Computed values

Sc3PdNi2 (space group P4/mmm) was studied in GGA-PBEsol, where its single-crystal elastic constant C33 equals 169.4 GPa, its single-crystal elastic constant C44 equals 50.87 GPa, its Hill-averaged Poisson ratio equals 0.338, its longitudinal sound velocity vl (polycrystalline) equals 5.379 km/s, its isotropic aggregate VS equals 2.662 km/s and its Debye temperature derived from elastic moduli equals 353.4 K.
Rb2ZnH4 (space group I4/mmm) was studied in GGA-PBEsol, where its single-crystal elastic constant C33 equals 27.18 GPa, its single-crystal elastic constant C44 equals 8.88 GPa, its Hill-averaged Poisson ratio equals 0.214, its longitudinal sound velocity vl (polycrystalline) equals 3.226 km/s, its isotropic aggregate VS equals 1.945 km/s and its Debye temperature derived from elastic moduli equals 256.2 K.
Within r²SCAN, NbAuGa (space group P63/mmc) is found to have a single-crystal elastic constant C33 of 248.1 GPa, a single-crystal elastic constant C44 of 71.40 GPa, a Hill-averaged Poisson ratio of 0.321, a longitudinal sound velocity vl (polycrystalline) of 4.715 km/s, an isotropic aggregate VS of 2.421 km/s and a Debye temperature derived from elastic moduli of 315.9 K.
Ti2CoPt2Si4 (space group P-3m1) was studied in HSE, where its single-crystal elastic constant C33 equals 208.8 GPa, its single-crystal elastic constant C44 equals 31.74 GPa, its Hill-averaged Poisson ratio equals 0.391, its longitudinal sound velocity vl (polycrystalline) equals 5.402 km/s, its isotropic aggregate VS equals 2.285 km/s and its Debye temperature derived from elastic moduli equals 309.1 K.
Ca2PdGa3Al4 (space group P-4m2) was studied in r²SCAN, where its single-crystal elastic constant C33 equals 138.0 GPa, its single-crystal elastic constant C44 equals 32.00 GPa, its Hill-averaged Poisson ratio equals 0.302, its longitudinal sound velocity vl (polycrystalline) equals 5.200 km/s, its isotropic aggregate VS equals 2.771 km/s and its Debye temperature derived from elastic moduli equals 342.7 K.
Within HSE, WNb3C2N2 (space group P3m1) is found to have a single-crystal elastic constant C33 of 889.2 GPa, a single-crystal elastic constant C44 of 196.3 GPa, a Hill-averaged Poisson ratio of 0.229, a longitudinal sound velocity vl (polycrystalline) of 8.093 km/s, an isotropic aggregate VS of 4.801 km/s and a Debye temperature derived from elastic moduli of 717.4 K.
Within r²SCAN, LiIrSi2O6 (space group R3) is found to have a single-crystal elastic constant C33 of 374.2 GPa, a single-crystal elastic constant C44 of 84.98 GPa, a Hill-averaged Poisson ratio of 0.312, a longitudinal sound velocity vl (polycrystalline) of 7.212 km/s, an isotropic aggregate VS of 3.767 km/s and a Debye temperature derived from elastic moduli of 613.3 K.
SiCl3 (space group R-3) was studied in r²SCAN+D3(BJ), where its single-crystal elastic constant C33 equals 21.21 GPa, its single-crystal elastic constant C44 equals 2.43 GPa and its Hill-averaged Poisson ratio equals 0.259.
Within r²SCAN, GaO (space group P41212) is found to have a single-crystal elastic constant C33 of 209.4 GPa, a single-crystal elastic constant C44 of 44.98 GPa and a Hill-averaged Poisson ratio of 0.338.
Within r²SCAN, Sc4Co2NiZn (space group R-3m) is found to have a single-crystal elastic constant C33 of 183.8 GPa, a single-crystal elastic constant C44 of 50.00 GPa, a Hill-averaged Poisson ratio of 0.307, a longitudinal sound velocity vl (polycrystalline) of 5.699 km/s, an isotropic aggregate VS of 3.009 km/s and a Debye temperature derived from elastic moduli of 398.4 K.
Within r²SCAN, Sc8SnP6 (space group R-3) (at a pressure of 1.5 GPa) is found to have a single-crystal elastic constant C33 of 88.96 GPa, a single-crystal elastic constant C44 of 52.50 GPa, a Hill-averaged Poisson ratio of 0.259, a longitudinal sound velocity vl (polycrystalline) of 5.784 km/s, an isotropic aggregate VS of 3.299 km/s and a Debye temperature derived from elastic moduli of 394.1 K.
Within HSE, Ba2NiAg3Si2 (space group P3m1) is found to have a single-crystal elastic constant C33 of 89.46 GPa, a single-crystal elastic constant C44 of 11.68 GPa, a Hill-averaged Poisson ratio of 0.319, a longitudinal sound velocity vl (polycrystalline) of 3.647 km/s, an isotropic aggregate VS of 1.881 km/s and a Debye temperature derived from elastic moduli of 217.0 K.
Within r²SCAN, famatinite-type In3GaAs4 (space group I-42m) is found to have a single-crystal elastic constant C33 of 89.18 GPa, a single-crystal elastic constant C44 of 42.87 GPa, a Hill-averaged Poisson ratio of 0.274, a Vickers hardness predicted by an empirical model of 4.919 GPa, a longitudinal sound velocity vl (polycrystalline) of 4.360 km/s and an isotropic aggregate VS of 2.434 km/s.
V2PdNi3 (space group P4/mmm) was studied in r²SCAN, where its single-crystal elastic constant C33 equals 307.5 GPa, its single-crystal elastic constant C44 equals 112.9 GPa, its Hill-averaged Poisson ratio equals 0.352, its longitudinal sound velocity vl (polycrystalline) equals 5.932 km/s, its isotropic aggregate VS equals 2.834 km/s and its Debye temperature derived from elastic moduli equals 414.5 K.
KTlBr2 (space group R-3m) (cell parameters taken from KTlI2) was studied in r²SCAN, where its single-crystal elastic constant C33 equals 12.82 GPa, its single-crystal elastic constant C44 equals 4.78 GPa, its Hill-averaged Poisson ratio equals 0.175, its longitudinal sound velocity vl (polycrystalline) equals 1.808 km/s, its isotropic aggregate VS equals 1.135 km/s and its Debye temperature derived from elastic moduli equals 105.0 K.
Within GGA-PBEsol, LN-type ZnTiO3 is found to have a single-crystal elastic constant C33 of 257.7 GPa, a single-crystal elastic constant C44 of 65.57 GPa, a Hill-averaged Poisson ratio of 0.329, a longitudinal sound velocity vl (polycrystalline) of 7.449 km/s, an isotropic aggregate VS of 3.763 km/s and a Debye temperature derived from elastic moduli of 578.7 K.
B2PAs (space group I-42d) was studied in GFN1-xTB (tight binding), where its single-crystal elastic constant C33 equals 294.2 GPa, its single-crystal elastic constant C44 equals 156.2 GPa, its Hill-averaged Poisson ratio equals 0.172, its Vickers hardness predicted by an empirical model equals 19.91 GPa, its longitudinal sound velocity vl (polycrystalline) equals 8.869 km/s and its isotropic aggregate VS equals 5.581 km/s.
BeAg2GeS4 (space group I-42m) was studied in r²SCAN, where its single-crystal elastic constant C33 equals 119.7 GPa, its single-crystal elastic constant C44 equals 29.96 GPa, its Hill-averaged Poisson ratio equals 0.336, its longitudinal sound velocity vl (polycrystalline) equals 4.870 km/s, its isotropic aggregate VS equals 2.421 km/s and its Debye temperature derived from elastic moduli equals 299.3 K.
ScPd8 (space group I4/mmm) was studied in GGA-PBEsol, where its single-crystal elastic constant C33 equals 233.4 GPa, its single-crystal elastic constant C44 equals 93.72 GPa, its Hill-averaged Poisson ratio equals 0.347, its longitudinal sound velocity vl (polycrystalline) equals 4.949 km/s, its isotropic aggregate VS equals 2.395 km/s and its Debye temperature derived from elastic moduli equals 325.8 K.
Rb2MgF2I2 (space group I4/mmm) was studied in GGA-PBEsol, where its single-crystal elastic constant C33 equals 23.48 GPa, its single-crystal elastic constant C44 equals 7.15 GPa and its Hill-averaged Poisson ratio equals 0.297.
Within r²SCAN, Ga3AlBAs5 (space group R3m) is found to have a single-crystal elastic constant C33 of 181.3 GPa, a single-crystal elastic constant C44 of 46.44 GPa, a Hill-averaged Poisson ratio of 0.237, a Vickers hardness predicted by an empirical model of 7.657 GPa, a longitudinal sound velocity vl (polycrystalline) of 5.472 km/s and an isotropic aggregate VS of 3.213 km/s.
Within r²SCAN, HfOs4Zn2Ge (space group P4/mmm) is found to have a single-crystal elastic constant C33 of 340.4 GPa, a single-crystal elastic constant C44 of 142.3 GPa, a Hill-averaged Poisson ratio of 0.309, a longitudinal sound velocity vl (polycrystalline) of 4.870 km/s, an isotropic aggregate VS of 2.562 km/s and a Debye temperature derived from elastic moduli of 349.7 K.
Within GGA-PBEsol, HfZr4Zn (space group P4/mmm) is found to have a single-crystal elastic constant C33 of 127.4 GPa, a single-crystal elastic constant C44 of 49.34 GPa, a Hill-averaged Poisson ratio of 0.351, a longitudinal sound velocity vl (polycrystalline) of 4.262 km/s, an isotropic aggregate VS of 2.042 km/s and a Debye temperature derived from elastic moduli of 248.8 K.
Within HSE, TaNi7 (space group P-6m2) is found to have a single-crystal elastic constant C33 of 400.1 GPa, a single-crystal elastic constant C44 of 66.10 GPa, a Hill-averaged Poisson ratio of 0.332, a longitudinal sound velocity vl (polycrystalline) of 5.544 km/s, an isotropic aggregate VS of 2.783 km/s and a Debye temperature derived from elastic moduli of 415.0 K.
Within GGA-PBEsol, Y2Pt3PdZn2 (space group P3m1) is found to have a single-crystal elastic constant C33 of 196.0 GPa, a single-crystal elastic constant C44 of 46.40 GPa, a Hill-averaged Poisson ratio of 0.342, a longitudinal sound velocity vl (polycrystalline) of 4.145 km/s, an isotropic aggregate VS of 2.030 km/s and a Debye temperature derived from elastic moduli of 258.5 K.
Within LDA, Sc2PSb (space group P63/mmc) is found to have a single-crystal elastic constant C33 of 145.9 GPa, a single-crystal elastic constant C44 of 82.18 GPa, a Hill-averaged Poisson ratio of 0.301, a longitudinal sound velocity vl (polycrystalline) of 5.447 km/s, an isotropic aggregate VS of 2.906 km/s and a Debye temperature derived from elastic moduli of 353.0 K.
Within r²SCAN, CdIn2O4 (space group R3m) is found to have a single-crystal elastic constant C33 of 225.1 GPa, a single-crystal elastic constant C44 of 39.29 GPa, a Hill-averaged Poisson ratio of 0.358, a longitudinal sound velocity vl (polycrystalline) of 5.498 km/s, an isotropic aggregate VS of 2.585 km/s and a Debye temperature derived from elastic moduli of 360.3 K.
Nb5O2 (space group I4/mmm) was studied in r²SCAN+D3(BJ), where its single-crystal elastic constant C33 equals 402.7 GPa, its single-crystal elastic constant C44 equals 48.71 GPa and its Hill-averaged Poisson ratio equals 0.351.
Ca2CrO3Br (space group P4/nmm) was studied in rVV10 (remark: not the ground state), where its single-crystal elastic constant C33 equals 49.40 GPa, its single-crystal elastic constant C44 equals 27.49 GPa, its largest on-site spin moment equals 2.354 μ_B and its Hill-averaged Poisson ratio equals 0.228.
Within r²SCAN, Sc4RuIr (space group I422) (at a pressure of 4 GPa) is found to have a single-crystal elastic constant C33 of 220.6 GPa, a single-crystal elastic constant C44 of 16.19 GPa, a Hill-averaged Poisson ratio of 0.377, a longitudinal sound velocity vl (polycrystalline) of 4.913 km/s, an isotropic aggregate VS of 2.185 km/s and a Debye temperature derived from elastic moduli of 273.8 K.
Within HSE06+D3, SnSe2 (space group R-3m) (on the lattice of ZrSe2) is found to have a single-crystal elastic constant C33 of 19.28 GPa, a single-crystal elastic constant C44 of 3.36 GPa and a Hill-averaged Poisson ratio of 0.267.
KZnP (space group P-6m2) (on the lattice of RbZnP) was studied in optB88-vdW, where its single-crystal elastic constant C33 equals 53.14 GPa, its single-crystal elastic constant C44 equals 14.62 GPa, its Hill-averaged Poisson ratio equals 0.218, its longitudinal sound velocity vl (polycrystalline) equals 4.928 km/s, its isotropic aggregate VS equals 2.958 km/s and its Debye temperature derived from elastic moduli equals 328.1 K.